uncharged aqueous species [Ta(C7H5O2)(OH)4(H2O)], distorted octahedral, singlet, ligand bound by 1 carboxyl O; ligand, in any protonation state: benzoate / B3LYP-D4/C-PCM with no outer waters / Ta–O_carboxyl bond distance 2.096 Å / smallest Ta–O bond length to a hydroxido ligand 1.921 Å / longest Ta–OH bond length 1.949 Å / Ta–OH₂ distance 2.273 Å
uncharged aqueous species [Ta(C2F3O2)(OH)4(H2O)], distorted octahedral, singlet, ligand bound by 1 carboxyl O; ligand, in any protonation state: trifluoroacetate / B3LYP-D4/C-PCM with no outer waters / Ta–O_carboxyl bond distance 2.198 Å / smallest Ta–O bond length to a hydroxido ligand 1.918 Å / longest Ta–OH bond length 1.925 Å / Ta–OH₂ distance 2.284 Å